rev-vdW-DF2//r2SCAN+rVV10 gives the reaction [C5H7O2]* + Ru(PhEt)(Et-chd) → [C5H7O2]Ru(PhEt)* + Et-chd (Ru(PhEt)(Et-chd) = (1-ethyl-1,4-cyclohexadiene)(ethylbenzene)ruthenium) at a full inhibitor layer of acetylacetone (enol) (bound by Hacac + NH2* → C5H7O2* + NH3; 3.4 per nm²) on a-Si3N4 surface bearing 4.3 NH2 groups and 4.3 NH groups per nm² (1.16 nm² surface unit cell) (remark: not checked against measurements; its edge-sharing tetrahedra may be unusually reactive; one patch of a glass that a learned potential made; the slab has a lower form) a reaction energy between isolated reactants and isolated products of 2.20 eV.
RPBE//r2SCAN+rVV10 gives the reaction phenol → C6H5O* + H* (by C-H scission) on bare Ru(0001) surface (1.01 nm² surface unit cell) (remark: r2SCAN+rVV10 missed its lab check on barriers) a reaction barrier from the adsorbed state of 0.83 eV and an energy of the transition state with respect to the separated reactants of 0.36 eV.
r2SCAN meta-GGA predicts that an O atom (bonded to 1 In, 1 Ga and 2 Zn; to 2 In and 2 Zn without the defect; 2.39 Å from the defect) at an O vacancy (charge 0; the missing O was bonded to 2 Ga and 1 Zn; nearest metals Zn at 1.5 Å, Ga at 1.5 Å, Ga at 2.6 Å, In at 3.3 Å and In at 3.8 Å) in low-density a-InGaZnO4 model with ρ = 5.24 g·cm⁻³ (remark: such values missed their lab check; a learned potential made the glass; includes a lasting rearrangement of the glass; the sign means little, as η is near 1) has a C_Q (e²qQ/h) of ¹⁷O of 2.24 MHz and an electric field gradient asymmetry parameter of 0.93.
scalar-relativistic r2SCAN predicts that a neutral Ti atom interacting with a neutral Y atom in vacuum (spin treatment: unrestricted, state: lowest found) has a S² expectation value at an internuclear distance of 0.6 Å of 0.76, a S² expectation value at an internuclear distance of 0.7 Å of 0.76, a S² expectation value at an internuclear distance of 0.8 Å of 0.76, a S² expectation value at an internuclear distance of 0.9 Å of 0.76, a S² expectation value at an internuclear distance of 1 Å of 3.76 and a S² expectation value at an internuclear distance of 1.1 Å of 3.76.
DFT (PBEsol) gives antipolar o-ZrO2 (Pbca) with 3.12% Mg cation substitution compensated by 1.56% vacancies on the O sublattice (in-plane cell vectors of the polar phase's (111) plane scaled by +1% biaxial strain, own orientation of lowest energy, one special quasi-random Zr31MgO63 cell) (remark: not checked against measurements) an energy referenced to the polar Pca21 film of -2.3 meV per formula unit.
r2SCAN + SOC + Boltzmann transport with a constant mean free path predicts that orthorhombic B2 Ir1 Mo2 in Pnnm (r2SCAN-optimized geometry with lattice parameters c < a < b) (remark: not checked against measurements) has a transverse orbital magnetoresistance ratio averaged over three axes for field times mean free path of 100 T nm of 3.8 %, a transverse orbital magnetoresistance ratio averaged over three axes for field times mean free path of 1000 T nm of 74 %, an orbital magnetoresistance with field parallel to current (average of three axes, B times mean free path = 100 T nm) of 0.93 % and an orbital magnetoresistance with field parallel to current (average of three axes, B times mean free path = 1000 T nm) of 16 %.
transition-state theory on r2SCAN+rVV10 gives the reaction O-[C4H12NSi]* + HfCl4 → O-HfCl3* + [C4H12NSi]Cl at a full inhibitor layer of bis(dimethylamino)dimethylsilane (bound by SiMe2(NMe2)2 + H* → SiC4H12N* + C2H7N; 3.1 per nm²), less one molecule per cell, on amorphous Ta2O5 with 4.7 OH per nm² (1.27 nm² cell, gas at 10 Pa) (remark: not checked against measurements; one patch of a glass that a learned potential made; other bonds change too; the slab has a lower form; with estimated vibrations) a base-10 logarithm of the per-site net rate in s⁻¹ at 150 °C, assuming no competing reactions of -9.8, a base-10 logarithm of the per-site net rate in s⁻¹ at 250 °C, assuming no competing reactions of -8.1 and a base-10 logarithm of the per-site net rate in s⁻¹ at 350 °C, assuming no competing reactions of -6.9.
rev-vdW-DF2//r2SCAN+rVV10 predicts that the reaction MoO2Cl2 → MoO2Cl* + Cl* at a full inhibitor layer of (dimethylamino)trimethylsilane (bound by SiMe3(NMe2) + H* → SiC3H9* + C2H7N; 2.5 per nm²), less one molecule per cell, on a-HfO2 with an OH site density of 6.7 sites/nm² (1.19 nm² surface unit cell) (remark: not checked against measurements; one patch of a glass that a learned potential made) has an adsorbed-product state energy with respect to the isolated reactants of -1.39 eV.
B2GP-PLYP-D3(BJ)//ωB97X-D3(BJ) predicts that the gas-phase ion-pair formation e⁻ + ScMe2 → ScMe⁺ + CH3⁻ + e⁻ (remark: not checked against measurements) has a thermochemical onset at 0 K of 8.81 eV.
r2SCAN ΔSCF on r2SCAN+rVV10 geometries gives a surface Si atom (bonded to H and 2 Si, and to C of the adsorbate; 0.1 Å above the adsorbate-free surface's top heavy atom) beside reacted COS (inserted into a surface Si-Si bond) on H–Si(100)(2×1) with one Si–H bond per dimer atom (surface concentration Γ = 0.85 nm⁻²) (remark: its lab check passed, but had no case like this; other products may be lower) a Si 2p3/2 binding energy (referenced to the vacuum level of the adsorbate-free surface, calibrated to one measured line) of 104.35 eV, a Si 2p3/2 binding energy shift relative to the substrate peak of 0.50 eV, an initial-state component of the Si 2p3/2 binding energy shift with respect to the substrate line of 0.09 eV and a Si 2p3/2 XPS shift due to final-state effects, measured from the substrate's own peak of 0.41 eV.
PBE0-D3(BJ)//ωB97X-D3(BJ) (ωB97X-V for some structures) predicts that an intermediate in the oxidative addition reaction Ru(C6H6) + H2 → RuH2(C6H6) in the gas phase (triplet, both the breaking and the forming bonds present) (remark: not checked against measurements) has an enthalpy minus the summed enthalpies of the isolated reactants, all at 298 K of -83.7 kJ/mol.
PBEsol + Boltzmann transport with a constant mean free path predicts that face-centered cubic Ir (geometry optimized at the r²SCAN level) (remark: not checked against measurements) has a transverse orbital magnetoresistance ratio averaged over three axes for field times mean free path of 100 T nm of 0.44 %, a transverse orbital magnetoresistance ratio averaged over three axes for field times mean free path of 1000 T nm of 15 %, an orbital magnetoresistance with field parallel to current (average of three axes, B times mean free path = 100 T nm) of 0.14 % and an orbital magnetoresistance with field parallel to current (average of three axes, B times mean free path = 1000 T nm) of 5.8 %.
PBEsol + Landauer transport gives Cl_Co substitution at the Σ11 (113)[1-10] STGB in CaF2-type CoSi2 (segregant areal density 1.07 nm^-2) (remark: the same calculation in r2SCAN missed its lab check on pure metals' clean boundaries) an additional specific resistance due to the solute of 0.27 fΩ m², a specific resistance (resistance × area) of 2.12 fΩ m², a ⟨R⟩, average electron reflection probability of 63.3 % and a conductance per area from the Landauer formula of 0.2978 ×10¹⁵ S/m².
r2SCAN meta-GGA gives baddeleyite-type (P21/c) ZrO2 with Al substituting 6.25% of the cations, dopant-compensating vacancies on 1.56% of the O sites and additional uncompensated vacancies on 1.56% of the O sites (zero stress, one Zr30Al2O62 special quasirandom structure (SQS)) (remark: not checked against measurements) an average clamped static dielectric constant of 19.2, a mean high-frequency relative permittivity of 4.92, a smallest principal static relative permittivity, strain-clamped of 16.1, an intermediate principal low-frequency dielectric constant at constant strain, ionic plus electronic of 19.8 and a highest principal component of the static clamped-strain permittivity of 21.8.
PBEsol + Landauer transport predicts that interstitial C at the asymmetric 35.4° grain boundary (1 -4 1)/(-11 -4 5) (Σ27) in fcc Cu (site ranked 2 of 65 from the most stable by a learned potential, 1.23 solute atoms per nm²) (remark: the same calculation in r2SCAN missed its lab check on pure metals' clean boundaries) has an additional specific resistance due to the solute of 0.132 fΩ m², a specific resistance (resistance × area) of 0.300 fΩ m², a ⟨R⟩, average electron reflection probability of 25.4 % and a conductance per area from the Landauer formula of 0.8459 ×10¹⁵ S/m².
r2SCAN meta-GGA gives HfO2 in the monoclinic P21/c structure with 3.12% O-site vacancies, uncompensated (Hf32O62 cell at its equilibrium lattice parameters) (remark: not checked against measurements) a min(a_pc, b_pc, c_pc) of 5.109 Å, an intermediate edge length of the pseudocubic cell of 5.178 Å and a pseudocubic long-axis length of 5.286 Å.